First-principles data

BLYP run on cubic LuGa3 (space group Pm-3m), +4.5% [111] uniaxial strain finished: computed electronic band gap = 0.00 eV; vs expt.: unstrained LuGa3 (Pm-3m): band gap 0 eV (a metal, no gap)
r²SCAN run on Na3NbO8 (space group I-42m) finished: computed electronic band gap = 3.27 eV